{"formula": "near-interface C_O plus H in an a-HfO₂/a-In₃GaZn₂O₈ stack", "case": "6.4 Å deep in a-In₃GaZn₂O₈, measured from interface 2", "xc": "HISS", "remark": "one site in one model; a metastable level in HSE06; the passivant doesn't stay bonded at the defect; includes a wider rearrangement of the stack; the same calculation in HSE06 missed its lab check", "(+6/+5) charge transition level above the VBM of amorphous In₃GaZn₂O₈ [eV]": 1.51}
{"formula": "otherwise unpassivated InP(110) surface", "case": "reaction AsH3(g) + CH3* → AsH2* + CH4(g) (exchange with a surface group; the molecule's H atom bonds to the surface group's C atom, and the rest of the molecule stays on the surface) at a surface In atom, with an H-terminated P neighbour, 1.47 nm² supercell", "xc": "rev-vdW-DF2//r2SCAN+rVV10", "remark": "not checked against measurements", "surface reaction barrier from the adsorbed reactant, E_act [eV]": 0.87, "apparent activation energy (TS relative to the separated reactants) [eV]": 0.31, "energy barrier of the reverse surface reaction, from adsorbed products [eV]": 1.58}
{"formula": "amorphous Ga-Zn-O with Ga:Zn = 5:1", "case": "metal atom (of those within 4 Å) whose 1s level changes most at interstitial H (charge +1)", "xc": "r2SCAN ΔSCF", "remark": "not checked against measurements; a learned potential made the glass; some sites include a lasting rearrangement of the glass", "Ga 2p binding energy shift scatter (1σ, 22 sites where the selected atom is Ga) [eV]": 0.27, "Zn 2p binding energy shift scatter (1σ, 11 sites where the selected atom is Zn) [eV]": 0.52}
{"formula": "β-Si₃N₄(0001) surface terminated with 6.0 NH₂ and 6.0 NH per nm²", "case": "band of the N-H stretch of weakly hydrogen-bonded NH bonded to Hf and Si (one mode per cell) at the reacting site after the step N-Hf(NH2)(NEtMe)2* + NH3 → N-Hf(NH2)2(NEtMe)* + HNEtMe (earlier: Hf(NEtMe)4 binds at N-H and loses NEtMe as HNEtMe, then NH3 replaces the grafted group's NEtMe with NH2, releasing HNEtMe), 1.5 nm² surface cell", "xc": "rev-vdW-DF2", "remark": "the product may have lower forms", "avg. bond length (stretching bonds) [Å]": 1.024}
{"formula": "adsorbate-free GaSb(110)", "case": "reaction Mg (adatom) + Ga (top layer) → Mg (top layer) + Ga (adatom) (incorporation of an adatom), 1.58 nm² supercell", "xc": "HSE06-D3(BJ)//r2SCAN+rVV10", "remark": "not checked against measurements; includes a rearrangement of the surface", "ΔE of incorporation (negative = energetically favorable) [eV]": -0.31}
{"formula": "baddeleyite (ZrO₂)", "case": "nearest-neighbor Oᵢ–Hf_{Zr} pair, charge +1, spin 1/2, about C1 symmetry, nucleus: Hf with 8 O at 2.04 to 2.81 Å, part of the defect, 2.81 Å from the atom with the most spin", "xc": "PBEsol on HSE06 geometries", "remark": "this charge is never the stable one", "atomic spin population (Voronoi partitioning) [electrons]": 0.002}
{"formula": "Cd1 Te1", "sg": "F4̄3m", "case": "under [110] uniaxial compressive stress", "xc": "r²SCAN", "remark": "past the first instability in r2SCAN", "shortest interatomic distance d(Cd–Te) at the highest stress for pairs that were neighbours before straining [Å]": 2.79, "d_max(Cd–Te) at peak stress over pairs that are neighbors at zero strain [Å]": 2.83}
{"formula": "the reaction SiH3CH3* → CH3* + SiH3* on Si-terminated NiSi2(111) precovered with 5.2 CH2CHCH2 per nm²", "case": "1.15 nm² cell", "xc": "harmonic transition-state theory on rev-vdW-DF2", "remark": "this method missed its lab check on clean surfaces' barriers; the surface itself rearranges; the layer has a lower arrangement that the search missed; the barrier may be too high, as the path starts above the reactants' lowest state; the layer rearranges into a higher form than its reference, and a lower one may exist; the search may have missed a lower arrangement of the layer", "lg(k_fwd/s⁻¹) at 200 °C": -24.8, "lg(k_fwd/s⁻¹) at 300 °C": -18.7, "lg(k_fwd/s⁻¹) at 400 °C": -14.4, "base-10 logarithm of the per-site reverse rate constant in s⁻¹ at 300 °C and unit coverages": -15.1}
{"formula": "gas-phase oxidative addition Rh(EtCp)(CO) + H2O → RhH(EtCp)(OH)(CO)", "xc": "transition-state theory with Eckart tunneling on ωB97M-V//ωB97X-D3(BJ)", "remark": "this method missed its lab check on rates; may be far slower at low pressure", "log10 k at 100 °C (high-pressure limit, k in cm³ molecule⁻¹ s⁻¹)": -16.8, "log10 k at 200 °C (high-pressure limit, k in cm³ molecule⁻¹ s⁻¹)": -16.3, "log10 k at 300 °C (high-pressure limit, k in cm³ molecule⁻¹ s⁻¹)": -15.9, "log10 k at 400 °C (high-pressure limit, k in cm³ molecule⁻¹ s⁻¹)": -15.6}
{"formula": "non-crystalline InGaZnO₄ carrying 6.9 OH per nm² of surface", "case": "O atom (in C4H13HfN2O; bonded to H and Hf; accepting an H bond from O) of the adsorbed product of the step O-Hf(NMe2)3* + H2O → O-Hf(NMe2)2(OH)* + HNMe2 (earlier: Hf(NMe2)4 binds at O-H and loses NMe2 as HNMe2), adsorbate coverage of 0.86 per nm²", "xc": "r2SCAN on r2SCAN+rVV10 geometries", "remark": "one small patch, and a learned potential made the glass; the surface is metastable, as it has a lower form; the product may have lower forms", "atoms-in-molecules (AIM) charge on O in the ground state [e]": -1.32, "net Bader charge of the core-ionized oxygen atom, core-hole charge included [e]": -0.81, "Bader electrons gained by the adsorbate upon core-hole creation (overestimates the charge transfer)": 0.18}
{"formula": "V_O defect in the interface region of a-La₂O₃ on a-SiO₂", "case": "z = 0.1 Å into a-SiO₂ (z = 0 at interface 2), bonding neighbors: 2 La, 1 Si", "xc": "TASK", "remark": "one site in one model; a metastable level in HSE06; not converged with the cell's size; the same calculation in HSE06 missed its lab check", "(+1/0) charge transition level above the VBM of amorphous La₂O₃ [eV]": 2.29}
{"formula": "a Ga vacancy near the interface of pseudomorphic Al0.25Ga0.75N on GaN(0001)", "case": "1.6 Å into the GaN from interface 2, the N face, (000-1), of GaN against Al0.25Ga0.75N, at a site bonded to 4 N", "xc": "HSE06", "remark": "one site in one model; a metastable level; the defect moves or rebonds away from this site; this method missed its lab check", "defect transition level (+3/+2) above EV of GaN [eV]": 1.00, "thermodynamic transition level (+3/+2), energy below the conduction band edge of GaN [eV]": 2.21, "defect transition level (+3/+2) above EV of Al₀.₂₅Ga₀.₇₅N [eV]": 1.20, "thermodynamic transition level (+3/+2), energy below the conduction band edge of Al₀.₂₅Ga₀.₇₅N [eV]": 2.52}
{"formula": "reaction SiH3N(CH3)2* → N(CH3)2* + SiH3* on Ru/Si-terminated CsCl-type RuSi(110) precovered with 6.2 CO per nm²", "case": "supercell area of 0.97 nm²", "xc": "harmonic transition-state theory on rev-vdW-DF2", "remark": "this method missed its lab check on clean surfaces' barriers; the surface itself rearranges; an adsorbed state may be short-lived; no saddle was found on the path; may be too fast, as any rise to the separated fragments isn't counted", "lg(k_fwd/s⁻¹) at 200 °C": 6.9, "lg(k_fwd/s⁻¹) at 300 °C": 8.1, "lg(k_fwd/s⁻¹) at 400 °C": 9.0}
{"formula": "hydrogen-terminated silicon (100)-(2×1) with one hydrogen atom at each end of every dimer", "case": "band of the C-H stretch of CH2 bonded to C and N (the 4th highest in wavenumber of 4 such; one mode per cell) at the reacting site after the step Si-H* + Hf(NEt2)4 → Si-Hf(NEt2)3* + HNEt2, 1.2 nm² surface cell", "xc": "GGA-PBEsol", "remark": "the product may have lower forms", "harmonic vibrational wavenumber ν̃ [cm⁻¹]": 2739}
{"formula": "initial intermediate in the aqueous H₃PO₄-mediated hydrolysis of the Si-N linkage in SiF₃-NHSi(NH₂)₃ (a molecular model of silicon nitride)", "case": "3 further explicit waters, etchant at 1 mol/L, associative path; at this point: adduct", "xc": "B3LYP-D4/C-PCM", "distance between the central Si and the leaving N [Å]": 1.714, "Si–O distance to the incoming group [Å]": 1.844, "∠(new bond, bond to LG) [degrees]": 89}
{"formula": "amorphous In-Ga-Zn oxide (In:Ga:Zn = 1:3:2)", "case": "O atom (bonded to 1 In, 2 Ga and 1 Zn; 3.26 Å from the defect) at an O vacancy holding one H (charge +1; as H on metal; the missing O was bonded to 2 In, 1 Ga and 1 Zn; nearest metals In at 2.0 Å, Zn at 2.1 Å, In at 2.4 Å, Ga at 3.0 Å and Ga at 3.3 Å)", "xc": "HSE06 on r2SCAN geometries", "remark": "such values missed their lab check; a learned potential made the glass; the sign means little, as η is near 1", "electric quadrupole coupling constant C_Q of the O-17 nucleus [MHz]": -2.56}